Computed values

r2SCAN+D3(BJ)-ATM run on WMo₂VS₈ in Imm2, S_Mo[0], 24-atom cell finished: mean density of states in a window of roughly ±0.4 eV centred on EF = 0.411 states/eV per atom
PBEsol run on Sr₂TiNbO₆ in P4/mmm, Mn_Ti, 1 in 4 (remark: doubtful: the cell isn't fully relaxed) finished: mean density of states in a window of roughly ±0.4 eV centred on EF = 0.244 states/eV per atom, spin polarisation of the electronic states near the Fermi level = 11.95 %, net spin magnetic moment per cell = 2.999 Bohr magnetons, largest on-site spin moment = 3.094 Bohr magnetons
PBE run on GeSi₉C₂ in Pm, Cuᵢ[0], 24-atom cell finished: mean density of states in a window of roughly ±0.4 eV centred on EF = 0.138 states/eV per atom
PBE run on W₂Ge₃ in I4/mmm, V_W[0], 25-atom cell finished: mean density of states in a window of roughly ±0.4 eV centred on EF = 0.547 states/eV per atom
optB88-vdW run on fcc Ag finished: mean density of states in a window of roughly ±0.4 eV centred on EF = 0.268 states/eV per atom, polarization-averaged intraband plasma energy = 9.421 eV, orientation-averaged ρλ product = 8.316 10⁻¹⁶ Ω m² [observed: plasma energy = 9.2 eV (Drude plasma energy)]
r2SCAN run on ThNi in Pnma finished: mean density of states in a window of roughly ±0.4 eV centred on EF = 0.845 states/eV per atom
PBE run on Ni₃CuAl₄ in Cmmm finished: mean density of states in a window of roughly ±0.4 eV centred on EF = 0.317 states/eV per atom
GFN1-xTB (tight binding) run on TiMoS₄ in P-6m2 (remark: doubtful: it relaxed to a cell whose proportions differ from the given one's by over 8%) finished: mean density of states in a window of roughly ±0.4 eV centred on EF = 0.406 states/eV per atom
PBEsol run on rock-salt ZrC in Fm-3m, Ti_Zr, 1 in 16 finished: mean density of states in a window of roughly ±0.4 eV centred on EF = 0.158 states/eV per atom
PBEsol run on HfSeTe, Cl_Te in a sheet, 8.33% Cl (remark: doubtful) finished: mean density of states in a window of roughly ±0.4 eV centred on EF = 0.216 states/eV per atom
r2SCAN+SOC run on TiNbSiGe in Cm, V_Ti[0], 32-atom cell finished: mean density of states in a window of roughly ±0.4 eV centred on EF = 0.465 states/eV per atom
LDA run on Zr₃Ti₄N₇ in Immm finished: mean density of states in a window of roughly ±0.4 eV centred on EF = 0.362 states/eV per atom